Simulation summary

Calculations on NbNi4P16 (C2/c) with r2SCAN yield a density of states at the Fermi level of 0.31 per eV per atom.
Calculations on Ca3Al2Sn2 (Immm) with r2SCAN yield an Al 3p orbital occupancy per atom of 2.7, a centre of gravity of the occupied Al 3p states with respect to the Fermi energy of -2.69 eV, a Sn 5s orbital occupancy per atom of 1.5, a centre of gravity of the occupied Sn 5s states with respect to the Fermi energy of -7.61 eV, a Sn 5p orbital occupancy per atom of 3.7 and a centre of gravity of the occupied Sn 5p states with respect to the Fermi energy of -2.18 eV.
With r2SCAN, we obtain for NiRuGaAl (Pmmm) a shear modulus of 110 GPa, a Young's modulus of 280 GPa, a Poisson ratio (ν) of 0.27, a density ρ of 8.44 g/cm³, a bulk modulus −V(∂P/∂V) of 204 GPa and a universal elastic anisotropy (AU) of 0.20.
With HSE06, we obtain for AgZn2F5 (Cmcm) a calculated electronic band gap of 3.42 eV.
Calculations on Na2CoH5 (P4/mmm) with r2SCAN shifted to the HSE06 gap yield a real part of the refractive index at 589 nm with the electric field perpendicular to c of 1.82 and a refractive index n in the crystallographic c direction at λ = 589 nm of 1.84.
With r2SCAN, we obtain for CaYGa6 (Pmm2) a density of states at the Fermi level of 0.34 per eV per atom.
Calculations on ordered GeSe0.75S0.25 (P-1) with r2SCAN+rVV10 yield an elastic constant C24 of -0.5 GPa, an elastic constant C25 of 0.0 GPa, an elastic constant C26 of 8.8 GPa, an elastic constant C34 of -0.4 GPa, an elastic constant C35 of 0.1 GPa and an elastic constant C36 of 1.5 GPa.
With r2SCAN, we obtain for Ac5Nb2O12 (C2/m) a niobium electric field gradient (Vzz) of -9.43 ×10²¹ V/m², a ηQ(Nb) of 0.43, a magnitude of CQ(Nb) of 73.0 MHz and a highest zero-field quadrupole resonance frequency of the Nb nuclei of 12.0 MHz.
Calculations on Sr2Pt4CuP3 (P-4m2) with r2SCAN yield a strontium electric field gradient (Vzz) of -0.26 ×10²¹ V/m², a ηQ(Sr) of 0.81, a magnitude of CQ(Sr) of 1.94 MHz, a highest zero-field quadrupole resonance frequency of the Sr nuclei of 0.305 MHz, a copper electric field gradient (Vzz) of 1.52 ×10²¹ V/m² and a ηQ(Cu) of 0.00.
With r2SCAN+rVV10, we obtain for Ba6Sb2AsTe (P2_1/c) a Te 5p orbital occupancy per atom of 5.4 and a centre of gravity of the occupied Te 5p states with respect to the Fermi energy of -3.38 eV.
Calculations on BaAgTeBr (P4/nmm) with r2SCAN+rVV10 shifted to the HSE06 gap yield a long-wavelength refractive index of 2.52, a high-frequency relative permittivity of 6.33, an index of refraction at 589 nm of 2.76, a static electronic birefringence of 0.165, a birefringence (λ = 589 nm) of 0.248 and an E_onset (direct absorption, α = 1/μm) of 2.62 eV.
Calculations on Ag2MnAsS4 (I-4) with r2SCAN yield a V/N of 22.6 Å³/atom.